Calculated properties

According to optB88-vdW, Sc4Rh2CoZn (R-3m) has a density of states within about 0.4 eV of the Fermi energy of 0.564 states/eV per atom.
According to HSE06, a slab cut parallel to the (100) plane of BaAu3Ge (about 12 Å thick (on the ordered crystal's own axes)) has a density of states within about 0.2 eV of the Fermi energy of 0.350 states/eV per atom.
At the PBEsol level, the (11-20) RbGaPH surface (P3m1) (3.9 Å film) shows a specific surface energy of 0.4 J/m².
According to LDA (VWN), the (100) surface of MgCe2Cu2 (P4/mbm) (3.9 Å film) (remark: doubtful: it includes the strain energy of another functional's geometry) has a specific surface energy of 1.4 J/m².
At the r2SCAN level, the (100) RhCo surface (I4_1/amd) (3.6 Å film) shows an E_vac − E_F of 4.6 eV.
According to HSE06, the (11-20) surface of SrAgP (P63/mmc) (6.5 Å film) has an average nearest-neighbor distance ⟨d_NN⟩ of 2.677 angstrom, a geometric slab thickness excluding atomic radii of 4.645 angstrom and a separation of the closest pair of atoms of 2.449 angstrom.
According to PBEsol, Co2CuAg3Al4 (Amm2) has an average volume per atom of 15 Å^3/atom.
According to LDA, KIrTe2 (C2/m) (remark: doubtful) has an effective mass of electrons of 0.22 mₑ.
At the LDA level, the (001) Hf2NbC3 surface (I4/mmm) (13.6 Å film) shows an E_vac − E_F of 3.9 eV.
At the rVV10 level, a Si_As center in AsNbO4 (P-1) (1 in 6) shows a net spin magnetisation per cell of 1 Bohr magnetons and a highest spin magnetic moment among all atomic sites of 0.121 Bohr magnetons.
At the LDA level, a (110)-oriented surface of zinc telluride (ZnTe) (8.6 Å film) shows a specific surface energy of 0.4 J/m². In experiments on the (110) surface of ZnTe (F-43m), the surface energy is 0.56 J/m² ((110) face, fracture energy, fracture experiments).
According to PET-OMAD-S (machine-learned potential), the (100) matlockite-type BaFI surface (P4/nmm) (13.8 Å film) has a specific surface energy of 0.3 J/m².